## TaNbCu3Al3 (P4mm), +1.5% (001) biaxial strain
DFT (r2SCAN) results
density of states within about 0.2 eV of the Fermi level: 0.502 states/eV per atom
energy relative to the unstrained cell: 4.233 meV/atom
mean in-plane stress, positive in tension: 3.007 GPa

## CuHg2GaS4 (I-42m)
PET-OMat-S (machine-learned potential) results
energy of formation: -0.34 eV per atom

## RuCu2 (Immm)
MS1 results
density of states within about 0.2 eV of the Fermi level: 1.030 states/eV per atom
mean Fermi velocity: 3.656 10⁵ m/s

## AlNbO4 (Pnc2), +0.8% axial strain in the [100] direction
vdW-DF-cx results
volume: 10.2 Å³ per atom

## Sc4InGaN6 (C2/m)
PET-OMat-S (machine-learned potential) results
bulk modulus: 187 GPa

## Cu6SnSb (Fm-3m)
PBEsol+SOC results
density of states within about 0.2 eV of the Fermi level: 0.278 states/eV per atom

## CdScS2 (R-3m)
DFT (LDA) results
elastic constant C13: 37.09 GPa
elastic constant C33: 105.3 GPa
elastic constant C44: 24.88 GPa
Poisson's ratio (Hill average): 0.289
longitudinal speed of sound in a polycrystal: 4.704 km/s
transverse speed of sound in a polycrystal: 2.561 km/s

## MgSnTeO6 (P312)
DFT (r2SCAN) results
volume: 11.8 Å³ per atom

## AuSnAs (R3m)
PET-OMat-S (machine-learned potential) results
remark: without LO-TO splitting
top optical phonon: 252 cm⁻¹

## PtPdTe3S (P3m1)
r2SCAN+D3(BJ) results
elastic constant C33: 62.12 GPa
elastic constant C44: 25.19 GPa
Poisson's ratio (Hill average): 0.288

## Mg2OS (Pmmn)
hybrid DFT (HSE06) results
calculated band gap: 4.37 eV

## Sc2NbVO7 (Cm)
AM05+U results
largest spin moment on one atom: 1.801 μB

## Na3HgF6 (R3), external pressure of 8 GPa
hybrid DFT (HSE06) results
volume: 12.7 Å³ per atom

## Ba4Hf3SnO12 (P4/mmm)
DFT-PBEsol results
volume: 14.3 Å³ per atom

## ordered SnSe0.5S0.5 (I41/amd)
AM05 results
volume: 25.8 Å³ per atom

## V2RuNiSn2 (I-42d), keeping the Ta2RuNiSn2 lattice
DFT-PBEsol results
lowest optical phonon at the zone centre (negative if imaginary): 68.99 cm⁻¹

## B2 KH, -2.4% (001) biaxial strain
DFT (r2SCAN) results
remark: without LO-TO splitting
top optical phonon: 484 cm⁻¹

## Ca2V2O7 (P-1), (001)-plane biaxial strain: +2%, cell clamped out of plane
DFT-PBEsol results
energy relative to the unstrained cell: 6.565 meV/atom
mean in-plane stress, positive in tension: 3.882 GPa

## BaCa3H4N4 (I4mm)
DFT-PBEsol results
volume: 12.9 Å³ per atom

## Cd3HgSe4 (Pm-3m)
hybrid DFT (HSE06) results
remark: doubtful: the cell and its end members may not have kept one structure
energy of mixing from CdSe and HgSe in the Fm-3m structure: 2.248 meV/atom

## ZrRu2Sn (Fm-3m)
DFT (r2SCAN) results
volume: 16.6 Å³ per atom

## TiSnS2Se2 (Pm)
rVV10 results
energy of formation: -0.77 eV per atom

## chalcopyrite MgSiAs2, +3% (001) biaxial strain
hybrid DFT (HSE06) results
remark: without LO-TO splitting
top optical phonon: 400 cm⁻¹

## Co7In (Fm-3m), keeping the Rh7In lattice
hybrid DFT (HSE06) results
remark: without LO-TO splitting
top optical phonon: 262 cm⁻¹

## LaY2NC2 (P-3m1), +2% (0001) biaxial strain
PET-OMAD-S (machine-learned potential) results
lowest optical phonon at the zone centre (negative if imaginary): 84.66 cm⁻¹

## CrSe2 (Pa-3), on the lattice of CrS2
DFT (r2SCAN) results
density of states within about 0.4 eV of the Fermi level: 0.232 states/eV per atom
spin polarisation near the Fermi level: -24.65 %
largest spin moment on one atom: 2.450 μB

## In6PSb5 (C222), under +2.25% shear between [100] and [010]
DFT-PBEsol results
lowest optical phonon at the zone centre (negative if imaginary): 36.52 cm⁻¹

## CaRu2Al3 (P4/mmm)
r2SCAN+rVV10 results
density of states within about 0.2 eV of the Fermi level: 0.482 states/eV per atom

## Sb6WO12 (R-3)
DFT-PBEsol results
elastic constant C33: 115.5 GPa
elastic constant C44: 18.87 GPa
highest zone-centre vibration of the computed cell: 840.1 cm⁻¹
Poisson's ratio (Hill average): 0.277
longitudinal speed of sound in a polycrystal: 2.966 km/s
transverse speed of sound in a polycrystal: 1.646 km/s

## ordered SrAs0.25P2.75 (P1)
DFT (r2SCAN) results
volume: 23.9 Å³ per atom

## In2Al2PAs3 (P-4m2)
DFT (r2SCAN) results
energy of formation: -0.50 eV per atom

## RbHgF (P4/nmm)
DFT (r2SCAN) results
lowest optical phonon at the zone centre (negative if imaginary): 20.05 cm⁻¹